Relaxed structures from a DFT study of W on Hf's site near the interface of amorphous HfO2 on monolayer WS2

They can include metastable forms and reference structures, such as a clean host or a free molecule. Learned potentials proposed many of the starting structures, and made any amorphous part.

A periodic cell (H8Hf45O96S32W17, charge +2), relaxed in r2SCAN+rVV10:
198
Lattice="12.6808 0 0 0 10.9819 0 0 0 19.6542" pbc="T T T"
S 1.298 1.418 1.517
S 4.449 1.423 1.506
S 7.631 1.416 1.479
S 10.823 1.425 1.523
S 9.238 4.147 1.501
S 2.874 4.157 1.532
S 6.043 4.154 1.493
S 12.408 4.152 1.51
S 1.307 6.905 1.498
S 4.449 6.919 1.513
S 7.633 6.906 1.476
S 10.82 6.895 1.477
S 2.889 9.666 1.5
S 6.045 9.664 1.513
S 9.234 9.675 1.493
S 12.414 9.665 1.481
W 7.636 3.246 3.048
W 6.053 5.994 3.05
W 9.22 5.993 3.041
W 7.635 8.735 3.043
W 10.829 8.733 3.03
W 2.878 0.504 3.081
W 6.047 0.508 3.06
W 9.214 0.511 3.055
W 12.4 0.491 3.077
W 1.298 3.242 3.096
W 4.47 3.247 3.078
W 10.817 3.255 3.082
W 2.885 5.994 3.08
W 12.403 5.992 3.059
W 1.306 8.737 3.056
W 4.468 8.745 3.071
S 1.283 1.401 4.643
S 4.471 1.416 4.64
S 7.624 1.418 4.614
S 10.789 1.41 4.638
S 6.065 4.17 4.622
S 9.213 4.176 4.619
S 12.395 4.181 4.644
S 1.301 6.912 4.633
S 4.485 6.911 4.624
S 7.639 6.912 4.606
S 10.798 6.908 4.595
S 2.882 9.648 4.636
S 9.232 9.631 4.574
S 12.401 9.628 4.611
S 6.064 9.656 4.631
S 2.898 4.167 4.657
H 9.002 10.055 6.745
H 8.618 3.284 6.947
H 11.252 7.419 6.915
O 2.447 2.023 7.263
O 9.095 10.758 7.4
O 11.796 10.755 7.389
Hf 10.551 1.298 7.548
O 8.54 2.518 7.539
O 11.945 2.648 7.452
H 6.385 5.364 7.545
O 3.644 6.59 7.541
O 12.033 7.492 7.483
O 1.532 4.78 7.673
O 6.985 6.109 7.734
O 4.248 9.746 7.82
O 5.378 3.937 7.913
O 1.853 9.72 7.97
O 5.148 1.075 8.19
Hf 3.004 0.454 8.322
Hf 3.571 4.736 8.252
Hf 0.996 2.841 8.364
O 10.828 4.915 8.389
Hf 12.587 9.339 8.41
O 7.568 9.027 8.455
Hf 6.558 2.487 8.58
Hf 0.133 5.856 8.631
Hf 3.262 8.135 8.636
Hf 5.945 10.195 8.741
O 1.327 7.428 9.083
O 1.034 1.095 9.32
Hf 7.205 7.19 9.294
O 7.415 0.679 9.36
O 10.27 0.903 9.475
O 9.185 6.521 9.514
O 5.297 7.947 9.493
O 10.684 8.971 9.516
Hf 9.044 10.146 9.453
O 2.891 3.24 9.589
O 8.051 4.054 9.719
W 9.726 4.731 9.777
O 0.349 4.222 9.926
O 3.549 5.642 10.07
O 3.172 0.146 10.325
O 0.477 9.698 10.352
O 5.998 2.625 10.526
O 12.176 6.617 10.48
O 10.697 3.353 10.687
O 5.74 10.347 10.672
O 3.113 8.28 10.784
O 8.411 8.585 10.908
O 6.604 6.108 10.952
Hf 10.276 7.595 11.074
Hf 1.147 0.533 11.225
Hf 0.932 7.966 11.202
Hf 4.674 6.811 11.313
Hf 2.934 3.992 11.444
O 10.245 5.52 11.428
O 8.777 10.95 11.373
Hf 6.795 0.962 11.476
Hf 10.115 1.556 11.472
Hf 6.838 4.155 11.734
O 8.229 2.463 11.834
Hf 12.216 4.751 11.797
Hf 4.035 10.073 11.842
O 1.511 5.369 12.009
O 11.969 0.774 12.124
O 1.815 2.291 12.122
O 4.817 4.555 12.063
O 11.712 8.36 12.21
O 5.3 8.512 12.465
O 2.098 10.238 12.508
O 4.931 0.667 12.741
Hf 8.269 9.369 12.879
O 8.34 4.751 13.033
O 3.694 6.652 13.082
O 9.32 7.473 13.051
O 1.468 7.861 13.078
O 7.297 0.1 13.329
O 12.319 3.529 13.374
O 9.959 1.71 13.467
O 6.368 3.029 13.493
O 12.088 6.087 13.52
O 10.007 9.859 13.564
O 2.952 3.953 13.711
Hf 1.939 6.074 14.037
O 6.066 5.921 14.051
Hf 11.289 0.356 14.203
Hf 1.396 2.61 14.197
Hf 8.519 3.01 14.221
Hf 11.104 7.93 14.187
Hf 8.08 6.308 14.412
Hf 5.003 7.663 14.35
O 7.18 8.357 14.441
Hf 1.661 9.44 14.414
Hf 4.866 4.244 14.458
Hf 5.888 0.896 14.576
O 1.702 0.563 14.68
O 12.31 9.555 14.656
O 3.65 9.195 14.787
Hf 11.56 4.771 15.136
O 9.991 6.14 15.168
O 4.604 2.296 15.255
O 0.982 4.584 15.287
O 12.459 1.812 15.395
O 3.626 5.877 15.399
O 1.569 7.526 15.4
O 7.512 1.785 15.54
O 10.149 3.31 15.473
O 7.816 4.533 15.484
O 10.233 0.529 15.838
O 5.71 10.34 15.766
O 9.908 8.701 15.904
O 12.004 6.782 16.131
O 2.23 2.599 16.186
O 5.253 7.795 16.368
O 7.853 6.91 16.487
O 5.338 4.382 16.553
Hf 7.11 8.865 16.635
O 1.684 9.69 16.634
Hf 1.268 0.747 16.771
Hf 3.931 9.536 16.875
Hf 11.197 2.139 17.053
O 11.817 4.214 17.128
Hf 10.193 7.101 17.122
Hf 4.213 2.447 17.221
Hf 0.848 7.782 17.223
O 8.104 10.519 17.159
Hf 1.216 4.027 17.308
Hf 7.244 5.03 17.32
O 12.091 0.129 17.445
O 3.315 0.534 17.404
Hf 3.83 6.04 17.399
Hf 10.266 10.195 17.392
Hf 7.747 1.538 17.526
O 1.596 5.98 17.786
O 3.099 7.933 17.814
O 5.819 1.584 17.989
O 0.469 2.283 18.034
O 3.242 4.081 18.039
O 11.618 8.409 17.967
O 7.916 3.416 18.125
O 9.758 1.255 18.205
O 9.177 5.665 18.242
O 8.946 8.492 18.248
O 5.675 9.386 18.177
O 5.676 6.026 18.466
H 5.878 10.213 18.637
H 9.547 4.896 18.692
H 5.843 6.766 19.064
H 8.812 8.289 19.18

A periodic cell (H8Hf45O96S32W17, net moment 2 μB), relaxed in r2SCAN+rVV10:
198
Lattice="12.6808 0 0 0 10.9819 0 0 0 19.6542" pbc="T T T"
S 1.358 1.434 1.532
S 4.508 1.439 1.536
S 7.677 1.434 1.507
S 10.873 1.439 1.531
S 6.092 4.173 1.52
S 9.287 4.159 1.515
S 12.463 4.164 1.522
S 1.365 6.918 1.515
S 4.501 6.938 1.548
S 7.678 6.92 1.496
S 10.871 6.906 1.482
S 2.949 9.683 1.524
S 6.095 9.682 1.537
S 9.283 9.692 1.507
S 12.471 9.678 1.486
S 2.933 4.174 1.556
W 10.883 8.745 3.035
W 2.931 0.52 3.105
W 6.101 0.524 3.094
W 9.268 0.527 3.071
W 12.453 0.505 3.083
W 1.351 3.256 3.113
W 4.524 3.263 3.106
W 7.689 3.265 3.071
W 10.87 3.269 3.094
W 2.937 6.01 3.107
W 6.105 6.011 3.079
W 9.273 6.006 3.051
W 12.455 6.005 3.07
W 7.687 8.75 3.062
W 1.36 8.751 3.07
W 4.522 8.762 3.103
S 7.688 1.442 4.648
S 10.845 1.422 4.648
S 6.12 4.188 4.647
S 9.271 4.191 4.638
S 7.7 6.927 4.626
S 10.849 6.922 4.601
S 9.292 9.643 4.583
S 12.452 9.642 4.615
S 1.329 1.415 4.659
S 4.521 1.432 4.671
S 2.945 4.18 4.681
S 12.445 4.196 4.659
S 1.347 6.928 4.651
S 4.535 6.926 4.66
S 2.928 9.663 4.66
S 6.122 9.668 4.659
H 9.014 10.134 6.692
H 11.216 7.398 7.03
O 2.458 2 7.233
H 9.011 3.478 7.268
O 11.866 10.663 7.31
O 12.037 2.599 7.369
H 6.278 5.399 7.436
O 12.103 7.465 7.406
O 9.123 10.806 7.376
Hf 10.699 1.217 7.595
O 1.558 4.742 7.642
O 6.664 6.283 7.564
O 3.606 6.613 7.61
O 5.309 3.859 7.786
O 4.277 9.757 7.843
O 8.916 2.817 7.975
O 1.877 9.736 7.989
Hf 3.067 0.484 8.333
O 5.14 1.062 8.268
Hf 3.573 4.723 8.257
Hf 1.035 2.833 8.364
Hf 12.62 9.264 8.429
O 7.537 8.964 8.478
O 10.979 4.96 8.604
Hf 0.07 5.794 8.624
Hf 6.566 2.564 8.652
Hf 3.231 8.18 8.672
Hf 5.945 10.184 8.868
O 1.27 7.475 9.105
O 7.474 0.665 9.27
O 1.023 1.089 9.318
Hf 7.176 7.037 9.261
O 10.663 8.802 9.41
Hf 9.076 10.041 9.419
O 10.454 0.69 9.479
O 9.054 6.34 9.461
O 2.989 3.174 9.567
O 7.464 4.355 9.552
O 5.263 8.062 9.603
W 9.511 4.304 9.756
O 0.644 4.219 9.99
O 3.637 5.569 10.13
O 3.143 0.142 10.336
O 0.407 9.678 10.38
O 5.938 2.535 10.526
O 12.158 6.523 10.494
O 11.084 3.168 10.584
O 3.036 8.255 10.817
O 8.415 8.518 10.849
O 5.766 10.561 10.803
Hf 10.172 7.303 10.946
O 8.57 2.688 11.038
O 6.486 6.206 11.084
Hf 1.147 0.496 11.213
Hf 0.852 7.91 11.216
Hf 4.592 6.905 11.343
O 8.848 10.919 11.329
Hf 7.073 1.056 11.436
Hf 10.301 1.537 11.354
Hf 2.848 4 11.409
O 10.215 5.296 11.44
Hf 6.826 4.166 11.562
Hf 12.163 4.662 11.664
Hf 4.011 10.138 11.871
O 1.48 5.475 11.992
O 1.761 2.287 12.098
O 11.588 8.248 12.144
O 12.023 0.746 12.233
O 4.833 4.328 12.241
O 5.244 8.569 12.49
O 2.049 10.22 12.515
Hf 8.23 9.28 12.772
O 6.822 2.435 13.042
O 9.243 7.377 13.001
O 4.504 0.584 13.076
O 8.158 4.677 13.062
O 1.464 7.882 13.08
O 3.73 6.569 13.2
O 7.113 10.872 13.194
O 9.777 1.68 13.325
O 12.284 3.565 13.385
O 9.918 9.821 13.547
O 2.756 4.021 13.669
O 12.158 6.14 13.672
Hf 1.766 6.068 14.023
Hf 11.027 7.934 14.073
Hf 11.151 0.35 14.179
Hf 1.311 2.587 14.155
O 5.999 5.96 14.213
Hf 8.51 3.016 14.299
Hf 4.61 4.476 14.439
Hf 8.036 6.281 14.419
Hf 5.028 7.77 14.359
O 7.182 8.318 14.423
Hf 1.585 9.445 14.417
Hf 5.87 0.881 14.461
O 12.223 9.575 14.581
O 1.694 0.538 14.688
O 3.542 9.096 14.86
O 4.77 2.513 15.13
Hf 11.541 4.775 15.197
O 9.977 6.173 15.158
O 0.918 4.553 15.339
O 12.422 1.755 15.371
O 1.359 7.525 15.418
O 7.502 1.786 15.549
O 10.162 3.266 15.481
O 7.797 4.525 15.538
O 3.399 5.779 15.512
O 5.699 10.283 15.68
O 10.155 0.537 15.847
O 9.895 8.713 15.912
O 2.255 2.595 16.122
O 11.969 6.544 16.44
O 5.231 7.789 16.39
O 7.834 6.925 16.504
O 5.276 4.498 16.621
Hf 7.076 8.889 16.617
Hf 1.271 0.721 16.739
O 1.629 9.67 16.674
Hf 3.884 9.505 16.873
Hf 11.206 2.088 17.065
Hf 4.225 2.471 17.103
Hf 10.151 7.109 17.133
O 11.811 4.084 17.184
O 8.06 10.524 17.203
O 3.335 0.532 17.309
Hf 1.215 3.984 17.311
Hf 0.811 7.723 17.28
O 12.054 0.123 17.435
Hf 7.182 5.066 17.354
Hf 10.24 10.178 17.395
Hf 7.733 1.559 17.518
Hf 3.791 5.98 17.471
O 3.054 7.909 17.83
O 5.788 1.572 17.926
O 1.611 5.918 17.884
O 0.539 2.214 18.035
O 11.583 8.461 17.964
O 3.237 3.992 18.077
O 9.73 1.279 18.226
O 7.813 3.436 18.174
O 5.639 9.432 18.167
O 9.155 5.657 18.256
O 8.929 8.501 18.287
O 5.656 6.091 18.544
H 5.835 10.3 18.552
H 9.532 4.867 18.659
H 5.815 6.905 19.036
H 8.8 8.307 19.221

A periodic cell (H8Hf45O96S32W17, charge -1, net moment 1 μB), relaxed in r2SCAN+rVV10:
198
Lattice="12.6808 0 0 0 10.9819 0 0 0 19.6542" pbc="T T T"
S 1.35 1.404 1.531
S 4.501 1.413 1.54
S 7.636 1.427 1.456
S 6.087 4.149 1.522
S 9.284 4.126 1.519
S 12.451 4.127 1.527
S 1.362 6.883 1.517
S 7.682 6.902 1.497
S 10.867 6.862 1.474
S 12.486 9.638 1.49
S 2.954 9.654 1.525
S 6.104 9.662 1.539
S 9.306 9.68 1.531
S 10.856 1.389 1.561
S 2.925 4.144 1.558
S 4.5 6.918 1.55
W 10.926 8.681 3.04
W 12.473 0.449 3.087
W 2.92 0.495 3.106
W 6.112 0.516 3.096
W 9.159 0.561 3.081
W 1.343 3.224 3.116
W 4.515 3.24 3.107
W 7.675 3.221 3.073
W 10.861 3.237 3.102
W 2.935 5.979 3.106
W 6.106 5.989 3.078
W 9.269 5.977 3.054
W 12.443 5.972 3.072
W 1.367 8.716 3.073
W 4.529 8.744 3.103
W 7.692 8.729 3.065
S 10.827 1.376 4.649
S 6.114 4.166 4.645
S 9.263 4.161 4.643
S 7.7 6.907 4.626
S 10.845 6.878 4.616
S 9.311 9.633 4.569
S 12.47 9.602 4.622
S 1.324 1.385 4.663
S 4.513 1.407 4.668
S 7.641 1.445 4.708
S 2.941 4.154 4.682
S 12.438 4.162 4.661
S 1.349 6.891 4.652
S 4.536 6.903 4.654
S 2.936 9.635 4.661
S 6.129 9.649 4.661
H 9.001 10.139 6.659
H 11.307 7.395 6.923
O 2.455 1.996 7.245
H 8.997 3.475 7.256
O 11.896 10.67 7.328
O 12.039 2.604 7.396
H 6.28 5.402 7.421
O 12.141 7.463 7.408
O 9.139 10.779 7.37
Hf 10.705 1.212 7.545
O 6.65 6.289 7.575
O 3.607 6.617 7.599
O 1.557 4.738 7.655
O 5.313 3.86 7.782
O 4.284 9.747 7.855
O 8.914 2.835 7.983
O 1.889 9.724 8.009
Hf 3.578 4.729 8.237
Hf 3.072 0.475 8.332
O 5.139 1.061 8.273
Hf 1.042 2.828 8.372
Hf 12.632 9.262 8.438
O 7.535 8.966 8.481
Hf 6.57 2.568 8.64
O 11.004 4.952 8.623
Hf 0.079 5.801 8.622
Hf 3.246 8.165 8.691
Hf 5.949 10.188 8.867
O 1.286 7.465 9.126
O 7.476 0.669 9.26
O 1.038 1.086 9.329
Hf 7.177 7.042 9.262
O 10.44 0.71 9.45
O 10.671 8.809 9.413
Hf 9.083 10.047 9.401
O 9.061 6.34 9.453
O 3.009 3.181 9.558
O 7.459 4.365 9.552
O 5.263 8.051 9.617
W 9.509 4.307 9.752
O 0.698 4.218 10.039
O 3.617 5.595 10.106
O 3.154 0.133 10.336
O 0.421 9.669 10.392
O 5.942 2.541 10.52
O 12.15 6.526 10.487
O 11.095 3.181 10.587
O 3.045 8.246 10.847
O 8.42 8.523 10.845
O 5.779 10.562 10.806
Hf 10.171 7.312 10.941
O 8.577 2.693 11.021
O 6.505 6.218 11.091
Hf 1.156 0.49 11.22
Hf 0.86 7.892 11.227
Hf 10.307 1.54 11.33
O 8.852 10.924 11.318
Hf 7.08 1.065 11.428
Hf 2.784 4.028 11.371
O 10.207 5.305 11.446
Hf 4.597 6.869 11.368
Hf 6.818 4.176 11.554
Hf 12.15 4.679 11.669
Hf 4.019 10.121 11.862
O 1.466 5.543 11.992
O 1.759 2.293 12.095
O 11.588 8.246 12.143
O 12.024 0.75 12.22
O 4.817 4.405 12.206
O 5.266 8.562 12.483
O 2.066 10.232 12.526
Hf 8.226 9.291 12.764
O 6.814 2.45 13.03
O 9.24 7.388 13.001
O 4.511 0.566 13.077
O 8.149 4.688 13.058
O 1.455 7.906 13.098
O 3.728 6.596 13.237
O 7.125 10.892 13.195
O 9.776 1.696 13.306
O 12.288 3.584 13.382
O 9.916 9.833 13.537
O 2.741 4.049 13.643
O 12.153 6.157 13.688
Hf 1.756 6.09 14.035
Hf 11.02 7.952 14.073
Hf 11.147 0.368 14.168
Hf 1.311 2.605 14.151
O 5.997 5.985 14.215
Hf 8.507 3.026 14.293
Hf 4.594 4.511 14.428
Hf 8.037 6.293 14.419
Hf 5.043 7.806 14.366
O 7.192 8.333 14.429
Hf 1.582 9.463 14.425
Hf 5.867 0.891 14.458
O 12.22 9.596 14.571
O 1.695 0.555 14.685
O 3.536 9.102 14.868
O 4.763 2.535 15.101
Hf 11.535 4.792 15.209
O 9.978 6.192 15.163
O 0.912 4.566 15.341
O 12.419 1.771 15.359
O 1.341 7.541 15.432
O 7.5 1.799 15.546
O 10.161 3.279 15.47
O 7.799 4.538 15.531
O 3.372 5.771 15.528
O 5.696 10.277 15.661
O 10.153 0.549 15.833
O 9.908 8.724 15.906
O 2.254 2.616 16.111
O 5.227 7.795 16.399
O 11.965 6.541 16.474
O 7.837 6.939 16.505
O 5.275 4.514 16.601
Hf 7.072 8.897 16.634
Hf 1.272 0.739 16.735
O 1.624 9.686 16.679
Hf 3.88 9.519 16.878
Hf 11.205 2.097 17.06
Hf 4.225 2.497 17.081
Hf 10.149 7.128 17.146
O 11.81 4.088 17.183
O 8.058 10.539 17.179
O 3.335 0.549 17.289
Hf 1.215 3.999 17.312
Hf 0.808 7.737 17.298
O 12.054 0.139 17.42
Hf 7.186 5.076 17.352
Hf 10.238 10.195 17.389
Hf 7.727 1.568 17.522
Hf 3.79 5.995 17.479
O 3.045 7.922 17.828
O 5.777 1.584 17.893
O 1.612 5.93 17.89
O 0.543 2.225 18.025
O 11.58 8.485 17.963
O 3.238 4.005 18.069
O 9.73 1.286 18.208
O 7.813 3.444 18.159
O 9.152 5.662 18.243
O 5.631 9.46 18.161
O 8.924 8.525 18.281
O 5.657 6.068 18.538
H 5.82 10.316 18.573
H 9.522 4.902 18.709
H 5.816 6.785 19.164
H 8.824 8.432 19.236

A periodic cell (H8Hf45O96S32W17, charge -1, net moment 1 μB), relaxed in r2SCAN+rVV10:
198
Lattice="12.6808 0 0 0 10.9819 0 0 0 19.6542" pbc="T T T"
S 1.365 1.448 1.54
S 7.686 1.446 1.505
S 4.523 1.454 1.539
S 10.886 1.453 1.541
S 2.956 4.188 1.547
S 6.112 4.179 1.526
S 9.308 4.168 1.507
S 12.477 4.172 1.527
S 1.378 6.929 1.516
S 7.694 6.932 1.499
S 10.881 6.919 1.49
S 2.967 9.694 1.524
S 6.117 9.704 1.524
S 9.297 9.7 1.51
S 12.5 9.688 1.465
S 4.512 6.957 1.552
W 10.93 8.775 3.031
W 2.944 0.531 3.101
W 6.113 0.527 3.094
W 9.268 0.543 3.073
W 12.458 0.488 3.08
W 1.382 3.282 3.114
W 4.532 3.278 3.107
W 7.722 3.28 3.074
W 10.873 3.287 3.099
W 2.946 6.01 3.104
W 6.117 6.02 3.077
W 9.279 5.999 3.052
W 12.467 6.014 3.069
W 1.366 8.765 3.065
W 4.557 8.789 3.099
W 7.684 8.766 3.06
S 1.335 1.425 4.644
S 6.138 4.198 4.643
S 1.363 6.94 4.643
S 4.547 6.943 4.65
S 7.713 6.939 4.618
S 10.86 6.94 4.59
S 9.306 9.648 4.574
S 12.482 9.648 4.629
S 4.533 1.445 4.666
S 10.856 1.432 4.65
S 7.696 1.455 4.651
S 2.969 4.197 4.691
S 9.29 4.204 4.653
S 12.461 4.207 4.656
S 2.946 9.674 4.652
S 6.142 9.686 4.669
H 8.986 10.144 6.665
H 11.329 7.384 6.89
O 2.451 1.983 7.245
H 8.995 3.47 7.26
O 11.883 10.662 7.335
O 12.035 2.597 7.398
H 6.28 5.394 7.415
O 12.144 7.452 7.407
O 9.13 10.782 7.376
Hf 10.7 1.21 7.561
O 6.649 6.279 7.576
O 3.604 6.608 7.596
O 1.552 4.728 7.657
O 5.311 3.847 7.781
O 4.278 9.733 7.858
O 8.909 2.823 7.981
O 1.883 9.711 8.01
Hf 3.575 4.719 8.23
Hf 3.065 0.46 8.331
O 5.135 1.049 8.272
Hf 1.042 2.817 8.372
Hf 12.626 9.251 8.437
O 7.531 8.958 8.482
Hf 6.563 2.557 8.645
O 10.999 4.94 8.628
Hf 0.073 5.791 8.623
Hf 3.242 8.151 8.694
Hf 5.943 10.177 8.87
O 1.281 7.452 9.13
O 7.47 0.66 9.266
O 1.032 1.075 9.33
Hf 7.172 7.034 9.264
O 10.664 8.799 9.415
Hf 9.077 10.038 9.406
O 10.437 0.7 9.46
O 9.054 6.329 9.456
O 3.005 3.171 9.554
O 7.455 4.351 9.554
O 5.258 8.039 9.619
W 9.504 4.296 9.758
O 0.697 4.206 10.044
O 3.61 5.587 10.1
O 3.147 0.118 10.335
O 0.414 9.657 10.391
O 5.934 2.53 10.524
O 12.143 6.515 10.488
O 11.09 3.17 10.592
O 8.414 8.513 10.846
O 5.773 10.551 10.808
Hf 10.165 7.302 10.942
O 3.04 8.232 10.852
O 8.571 2.682 11.027
O 6.501 6.208 11.092
Hf 1.149 0.477 11.221
Hf 0.855 7.881 11.229
Hf 10.302 1.531 11.339
O 8.846 10.914 11.322
Hf 7.073 1.055 11.431
Hf 2.772 4.018 11.365
O 10.201 5.294 11.449
Hf 4.591 6.85 11.371
Hf 6.81 4.167 11.556
Hf 12.145 4.669 11.672
Hf 4.012 10.104 11.861
O 1.46 5.535 11.992
O 1.753 2.28 12.094
O 11.581 8.235 12.145
O 12.018 0.737 12.225
O 4.808 4.405 12.201
O 5.262 8.548 12.483
O 2.059 10.218 12.526
Hf 8.22 9.279 12.767
O 6.803 2.44 13.032
O 9.233 7.377 13.002
O 4.502 0.549 13.079
O 8.143 4.676 13.059
O 1.446 7.893 13.101
O 3.72 6.587 13.242
O 7.118 10.881 13.196
O 9.77 1.682 13.312
O 12.282 3.571 13.383
O 9.91 9.82 13.54
O 2.735 4.036 13.641
O 12.146 6.143 13.687
Hf 1.75 6.078 14.037
Hf 11.013 7.939 14.074
Hf 11.142 0.353 14.173
Hf 1.305 2.592 14.152
O 5.99 5.973 14.215
Hf 8.499 3.015 14.293
Hf 4.587 4.499 14.429
Hf 8.029 6.28 14.42
Hf 5.038 7.796 14.367
O 7.186 8.321 14.431
Hf 1.576 9.45 14.427
Hf 5.857 0.876 14.459
O 12.213 9.582 14.575
O 1.687 0.542 14.686
O 3.529 9.09 14.87
O 4.755 2.522 15.101
Hf 11.529 4.777 15.209
O 9.971 6.178 15.162
O 0.905 4.552 15.341
O 12.412 1.759 15.361
O 1.337 7.528 15.435
O 7.493 1.785 15.543
O 10.153 3.266 15.472
O 7.792 4.524 15.531
O 3.364 5.753 15.531
O 5.689 10.262 15.662
O 10.146 0.536 15.838
O 9.898 8.711 15.908
O 2.247 2.601 16.112
O 5.22 7.781 16.401
O 11.96 6.529 16.472
O 7.828 6.922 16.504
O 5.27 4.5 16.599
Hf 7.065 8.881 16.637
Hf 1.266 0.725 16.736
O 1.618 9.673 16.681
Hf 3.873 9.505 16.881
Hf 11.198 2.084 17.062
Hf 4.22 2.482 17.082
Hf 10.142 7.113 17.143
O 11.803 4.075 17.184
O 8.052 10.524 17.181
O 3.331 0.536 17.29
Hf 1.209 3.985 17.313
Hf 0.802 7.723 17.301
O 12.047 0.125 17.421
Hf 7.18 5.06 17.354
Hf 10.231 10.18 17.394
Hf 7.725 1.553 17.516
Hf 3.784 5.98 17.482
O 3.038 7.908 17.829
O 5.776 1.572 17.896
O 1.605 5.915 17.892
O 0.535 2.212 18.025
O 11.571 8.471 17.963
O 3.231 3.988 18.067
O 9.724 1.269 18.213
O 7.814 3.428 18.158
O 9.144 5.653 18.247
O 5.624 9.447 18.161
O 8.911 8.508 18.28
O 5.65 6.045 18.539
H 5.814 10.305 18.571
H 9.516 4.895 18.712
H 5.799 6.73 19.202
H 8.79 8.361 19.225

A periodic cell (H8Hf45O96S32W17, charge +2), relaxed in r2SCAN+rVV10:
198
Lattice="12.6808 0 0 0 10.9819 0 0 0 19.6542" pbc="T T T"
S 1.333 1.512 1.523
S 4.489 1.518 1.524
S 7.663 1.512 1.506
S 10.85 1.519 1.534
S 2.913 4.25 1.542
S 6.079 4.245 1.515
S 9.268 4.235 1.522
S 12.436 4.24 1.519
S 1.341 6.994 1.499
S 4.488 7.014 1.524
S 7.665 6.998 1.491
S 10.847 6.983 1.484
S 2.927 9.761 1.505
S 6.081 9.767 1.53
S 9.262 9.77 1.499
S 12.444 9.757 1.48
W 10.86 8.825 3.033
W 2.911 0.598 3.09
W 6.082 0.605 3.087
W 9.249 0.603 3.074
W 12.431 0.584 3.08
W 1.331 3.335 3.103
W 4.503 3.34 3.095
W 7.669 3.341 3.074
W 10.851 3.344 3.099
W 2.919 6.088 3.087
W 6.086 6.088 3.067
W 9.252 6.084 3.055
W 12.436 6.083 3.063
W 1.34 8.828 3.054
W 4.502 8.84 3.082
W 7.669 8.829 3.056
S 1.314 1.493 4.646
S 7.665 1.518 4.647
S 6.094 4.268 4.641
S 9.25 4.268 4.641
S 1.334 7.007 4.635
S 4.514 7.007 4.637
S 7.673 7.006 4.621
S 10.833 7.002 4.598
S 2.91 9.74 4.641
S 6.097 9.747 4.647
S 9.268 9.72 4.588
S 12.437 9.716 4.606
S 4.497 1.51 4.658
S 10.827 1.495 4.657
S 2.927 4.262 4.666
S 12.431 4.275 4.654
H 8.956 10.291 6.695
H 11.289 7.374 6.891
H 9.215 3.498 7.132
O 2.485 1.993 7.258
O 12.055 2.635 7.395
O 12.085 7.45 7.437
O 11.845 10.68 7.353
O 9.08 10.928 7.412
H 6.343 5.378 7.493
O 3.639 6.61 7.542
Hf 10.71 1.264 7.64
O 1.557 4.775 7.676
O 6.898 6.154 7.686
O 4.265 9.749 7.835
O 9.128 2.975 7.95
O 5.361 3.939 7.916
O 1.864 9.693 7.981
Hf 3.008 0.435 8.337
O 5.112 1.097 8.271
Hf 3.573 4.764 8.257
O 10.886 4.974 8.313
Hf 1.059 2.833 8.366
O 7.565 9.047 8.425
Hf 12.604 9.266 8.408
Hf 0.128 5.825 8.626
Hf 6.483 2.535 8.735
Hf 3.26 8.14 8.657
Hf 5.954 10.229 8.752
O 1.31 7.425 9.097
O 1.039 1.079 9.32
Hf 7.188 7.188 9.269
O 7.427 0.739 9.357
O 9.106 6.375 9.425
O 10.649 8.849 9.447
Hf 9.068 10.1 9.438
O 10.402 0.737 9.532
O 5.282 7.948 9.511
O 2.912 3.233 9.588
W 9.646 4.55 9.554
O 7.853 4.054 9.775
O 0.336 4.168 9.915
O 3.53 5.641 10.08
O 3.162 0.119 10.343
O 0.435 9.676 10.35
O 10.612 3.215 10.492
O 12.175 6.557 10.483
O 5.878 2.591 10.612
O 5.752 10.343 10.685
O 3.093 8.264 10.804
O 8.41 8.517 10.853
O 6.599 6.132 10.964
Hf 10.228 7.445 11.008
Hf 1.129 0.498 11.223
O 10.201 5.353 11.238
Hf 0.886 7.944 11.207
Hf 4.67 6.801 11.316
Hf 2.939 3.967 11.45
O 8.744 10.894 11.351
Hf 6.77 0.947 11.533
Hf 10.086 1.498 11.465
Hf 6.845 4.175 11.738
Hf 12.178 4.693 11.748
O 8.214 2.431 11.816
Hf 4.021 10.042 11.848
O 1.487 5.305 12.026
O 11.96 0.746 12.14
O 1.814 2.253 12.111
O 4.815 4.573 12.068
O 11.631 8.309 12.15
O 5.314 8.499 12.466
O 2.072 10.179 12.5
O 4.915 0.62 12.775
Hf 8.248 9.302 12.842
O 8.339 4.713 13.047
O 9.277 7.397 13.006
O 3.675 6.666 13.087
O 1.38 7.798 13.089
O 7.291 0.044 13.342
O 12.282 3.473 13.335
O 11.954 6.02 13.438
O 9.925 1.653 13.458
O 6.361 2.974 13.485
O 9.971 9.801 13.554
O 2.965 3.897 13.704
O 6.049 5.885 14.05
Hf 1.957 6.029 14.031
Hf 11.071 7.884 14.137
Hf 11.263 0.303 14.194
Hf 1.373 2.568 14.17
Hf 8.496 2.965 14.22
Hf 5.006 7.645 14.347
Hf 8.059 6.269 14.422
O 7.176 8.316 14.441
Hf 1.645 9.393 14.408
Hf 4.87 4.192 14.469
Hf 5.883 0.841 14.6
O 12.289 9.503 14.62
O 1.681 0.519 14.667
O 3.643 9.173 14.777
Hf 11.531 4.729 15.086
O 0.956 4.545 15.239
O 9.964 6.101 15.169
O 4.606 2.248 15.27
O 12.435 1.769 15.371
O 3.619 5.808 15.395
O 1.603 7.481 15.397
O 10.128 3.271 15.455
O 7.782 4.488 15.489
O 7.502 1.742 15.555
O 10.209 0.488 15.832
O 5.705 10.287 15.788
O 9.886 8.664 15.9
O 12.001 6.762 16.065
O 2.212 2.561 16.161
O 5.235 7.754 16.363
O 7.831 6.869 16.494
O 5.322 4.339 16.569
Hf 7.103 8.823 16.648
O 1.668 9.648 16.62
Hf 1.252 0.708 16.752
Hf 3.916 9.488 16.876
Hf 11.18 2.104 17.032
O 11.8 4.185 17.091
Hf 10.196 7.061 17.102
Hf 4.194 2.402 17.229
Hf 0.839 7.737 17.203
O 8.09 10.478 17.185
Hf 1.192 3.987 17.274
Hf 7.23 4.993 17.33
O 12.078 0.087 17.424
O 3.295 0.492 17.398
Hf 3.813 5.987 17.394
Hf 10.252 10.155 17.387
Hf 7.734 1.502 17.542
O 1.576 5.934 17.766
O 3.084 7.887 17.814
O 11.623 8.354 17.95
O 5.803 1.55 17.997
O 0.447 2.249 18.009
O 3.212 4.034 18.034
O 7.907 3.38 18.137
O 9.753 1.222 18.199
O 9.175 5.63 18.23
O 5.662 9.314 18.192
O 8.957 8.448 18.253
O 5.652 5.991 18.471
H 9.549 4.863 18.679
H 5.87 10.121 18.683
H 5.809 6.747 19.052
H 8.828 8.216 19.18
